Simulation summary

Formula & Symmetry & Case & Method & Remark & Result & measured \\
\hline
Sc₃CoAu₂ & P4/mmm & Zn substitutional on Au, dopant: Zn, 12.5% & PBEsol+DMFT & - & long-time d-shell moment in the paramagnet (maximum over sites) 0.347 μB; largest instantaneous d-shell magnetic moment 1.471 μB & - \\
Hf₅Ge₃ & P6₃/mcm & Sc substitutional on Hf (8-fold site), 1-in-20 replacement & r²SCAN & - & electronic DOS in a window of about ±0.4 eV centered on the Fermi energy 0.466 states/eV per atom & - \\
MgAg2GeS4 & Pmn21 & - & MACE-MPA-0 (machine-learned potential) & - & G_Hill 15.49 GPa; polycrystalline Young's modulus (Hill) 42.24 GPa; ν_VRH 0.363 & - \\
manganese monogermanide(101̄0) surface & P6/mmm & thickness t = 15.9 Å & PBEsol+DMFT & - & long-time d-shell moment in the paramagnet (maximum over sites) 2.581 μB; largest instantaneous d-shell magnetic moment 3.008 μB & - \\
LaZn₄(100) surface & Cmcm & thickness t = 6.2 Å & HSE & - & calculated bandgap 0.00 eV & - \\
Cd₃Hg₂SeTe₄ & R3m & neutral Cd-site vacancy (next to 4 Te), 40-atom cell, μi = μi(pure element) & PET-MAD-S 1.6 (machine-learned potential) & - & E_f 2.32 eV & - \\
ordered Co₂Si₀.₂₅Ge₀.₇₅ & Pm & - & GGA-PBEsol & - & mean bond length at the Si site for 10-fold coordination 2.404 angstrom; mean bond length at the Ge site for 10-fold coordination 2.430 angstrom & - \\
YRhH₆ & R3̄m & Ba substitutional on Y, 1-in-4 replacement & GGA-PBEsol & - & ΔE_sub 2.23 eV & - \\
HfNb₂VC₄ & I4/mmm & neutral Hf-site vacancy, 32-atom cell, μi = μi(pure element) & r²SCAN & - & E_f 6.08 eV & - \\
Hg₃STe₂(010) surface & Cmc2₁ & thickness t = 3.8 Å & r²SCAN & - & calculated bandgap 1.20 eV & - \\
CsKS & P4/nmm & (100) surface, 10.1 Å film & r²SCAN & - & ionization potential 2.99 eV & - \\
ordered Ta₀.₂₅Nb₁.₇₅C & P1̄ & distant dopant pair & r²SCAN & - & electronic DOS in a window of about ±0.4 eV centered on the Fermi energy 0.350 states/eV per atom & - \\
half-Heusler TiPtGe & F-43m & - & PBEsol+DMFT & - & long-time d-shell moment in the paramagnet (maximum over sites) 0.062 μB; largest instantaneous d-shell magnetic moment 1.574 μB & - \\
magnesium aluminum oxide & Cmcm & Ag substitutional on Al, 1-in-12 replacement & HSE & - & calculated width of the largest electronic gap close to EF 4.231 eV; calculated highest occupied to lowest unoccupied eigenvalue gap 1.546 eV & - \\
MgHf₁₂In₃ & P4/mmm & - & PET-OMAD-S (machine-learned potential) & - & G_Hill 40.09 GPa; polycrystalline Young's modulus (Hill) 105.0 GPa; C11 119.4 GPa; C12 78.54 GPa; C13 78.21 GPa; C33 120.0 GPa & - \\
CoNi2InSb & P-6m2 & - & HSE & doubtful: it includes the strain energy of another functional's geometry & enthalpy of formation 0.05 eV/atom & - \\
LaAl3O6 & C2/c & (001) surface, 10.9 Å film & LDA & - & ionization potential 6.22 eV & - \\
Hf4C2SbAs & P-6m2 & Zr substituting for Hf (site 1 of 2), 1 in 16 & SevenNet-0 (machine-learned potential) & - & ΔE_sub 0.03 eV & - \\
PdNiF₂(112̄0) surface & R3̄m & thickness t = 4.3 Å & HSE & doubtful & calculated bandgap 0.36 eV & - \\
MgNi2Sb & Fm-3m & (110) surface, 10.8 Å film & HSE & - & E_vac − EF 4.10 eV & - \\
MgV₄GaC₂ & P6̄m2 & neutral antisite Ga on the Mg sublattice, 32-site supercell & r²SCAN & - & electronic DOS in a window of about ±0.4 eV centered on the Fermi energy 0.580 states/eV per atom & - \\
Sr₅Cu₃ & Fmmm & Pd substitutional on Cu (8-fold site), 1-in-12 replacement & WC & - & electronic DOS in a window of about ±0.4 eV centered on the Fermi energy 0.657 states/eV per atom & - \\
V & Im-3m & (111) surface, 12.0 Å film & GGA-PBEsol & - & γ_surf 3.00 J/m2 & V (bcc, Im-3m): mean surface energy = 2.5 J/m² \\
Y2Pt6Al & C2/m & - & r²SCAN & - & mean atomic volume 18.0 Å³ per atom & - \\
Y₂Cu₄GaAl₃ & C222 & - & GGA-PBEsol & - & electronic DOS in a window of about ±0.4 eV centered on the Fermi energy 0.487 states/eV per atom & - \\
Ir₄CuAl₅ & P4/mmm & - & rev-vdW-DF2 & doubtful: it includes the strain energy of another functional's geometry & enthalpy of formation -0.74 eV/atom & - \\
Pb₇Se₃Te₄ & P1 & neutral Te-site vacancy (site 3 of 4), 42-site supercell & vdW-DF3-opt1 & - & calculated width of the largest electronic gap close to EF 0.513 eV; calculated highest occupied to lowest unoccupied eigenvalue gap 0.513 eV & - \\
Y₂Co₄Si₃P & P4mm & Ni substitutional on Co (next to 4 Si), 1-in-16 replacement & GGA-PBEsol & - & a-axis lattice constant 3.817 angstrom; c 9.592 angstrom; average bond length at the dopant site (4 nearest neighbors) 2.267 angstrom; relative variation of the volume per atom 0.110 % & - \\
Mg4ZnSn3 & P4/mmm & - & PET-OMAD-S (machine-learned potential) & - & mean atomic volume 21.7 Å³ per atom & - \\
ZrRhZnIn & F4̄3m & neutral antisite Zn on the In sublattice, 32-site supercell & r²SCAN+SOC & - & electronic DOS in a window of about ±0.4 eV centered on the Fermi energy 0.440 states/eV per atom & - \\
Co₆Pt₂Ni & C2/m & - & vdW-DF2 & doubtful: it includes the strain energy of another functional's geometry & enthalpy of formation 0.09 eV/atom & - \\
V₂Ir₃Al(110) surface & P4/mmm & thickness t = 3.9 Å & r²SCAN & - & E_vac − EF 4.86 eV & - \\